PBE predicts that the (001) surface of WMo2 (space group No. 69) (6.6-Å-thick slab) has a work function Φ of 4.65 eV.
LDA predicts that a sheet of TiSSe (space group P3m1) (3 layers) has a work function Φ of 5.84 eV.
PBE predicts that the (110) surface of Ti3NbN4 (space group No. 123) (8.6-Å-thick slab) has a work function Φ of 2.86 eV.
PBE gives a freestanding sheet of MoSeTe a work function Φ of 4.70 eV.
PBE gives the (100) surface of Sr2Pt2Cd (space group Immm) (9.1 Å film) a work function Φ of 2.85 eV.
PBEsol gives the (11-20) surface of PdAu (space group R-3m) (4.2 Å film) a work function Φ of 5.13 eV.
PBEsol gives the (11-20) surface of PtCu2 (space group No. 164) (4.0-Å-thick slab) a work function Φ of 4.99 eV.
PBE predicts that the (100) surface of Sc3Al2N5 (space group No. 12) (4.4-Å-thick slab) has a work function Φ of 5.07 eV.